DFT results

- otherwise H-saturated Si(001)(2×1), reaction SiH3CH3(g) → SiH2CH3* + H* (dissociative adsorption; SiH2CH3 goes to the Ge atom and H to the Si atom) at the two atoms of one dimer (bare Si and bare Ge), 2.36 nm² cell: HSE06-D3(BJ)//r2SCAN+rVV10 (remark: r2SCAN+rVV10 missed its lab check on barriers) barrier height referenced to the adsorbed state 0.34 eV, energy of the transition state above the separated reactants -0.29 eV, barrier for the reverse reaction 2.00 eV
- α-cristobalite SiO2(101) surface with a single-silanol density of 4.9 nm⁻², reaction O-Mg(C5H5)* + NH3 → O-Mg(NH2)* + CpH (co-reactant's ligand exchange; following O-H* + MgCp2 → O-Mg(C5H5)* + CpH; the grafted Mg is bonded to one O and one OH of the surface), 1.63 nm² cell: r2SCAN+rVV10 (remark: this method missed its lab check on barriers) barrier height referenced to the adsorbed state 1.42 eV, energy of the transition state above the separated reactants 0.29 eV
- amorphous Si3N4 with 4.3 NH2 and 4.3 NH per nm², etch step (*N)3Si(NH2) + H2O(g) → (*N)2Si(NH2)(OH) + *NH (H2O breaking the Si-N back bond), at the Si that starts bonded to N at 1.73, N at 1.73, N at 1.79 and N at 1.79 Å, whose 1.79 Å bond breaks, 1.16 nm² cell: RPBE//r2SCAN+rVV10 (remark: r2SCAN+rVV10 missed its lab check on barriers; its edge-sharing tetrahedra may be unusually reactive; one patch of a glass that a learned potential made; one site of one small amorphous model; the surface is metastable, as it has a lower form) E_act (adsorbed reactants → TS) 1.07 eV, ΔE_TS vs. isolated reactants 0.85 eV, reverse activation barrier 1.81 eV
- F-terminated Si(100)-(2×1), one F per dimer atom, etch step (*Si)SiF3 + *Si-F → *Si + *Si + SiF4(g) (SiF4 leaving, with a neighbour's F; once the site has reacted with 2 F2), 1.18 nm² cell: RPBE//r2SCAN+rVV10 (remark: r2SCAN+rVV10 missed its lab check on barriers) energy barrier 1.17 eV, reverse activation barrier relative to the adsorbed products 1.32 eV
- OH-terminated amorphous HfO2 (6.7 OH nm⁻²), reaction SiH3Me → SiH2Me* + H* (SiH3Me = methylsilane), 1.19 nm² cell: ωB97M-V//r2SCAN+rVV10 (remark: r2SCAN+rVV10 missed its lab check on barriers; one patch of a glass that a learned potential made) surface reaction barrier starting from the adsorbed state 0.87 eV, saddle-point energy relative to the isolated reactants 0.21 eV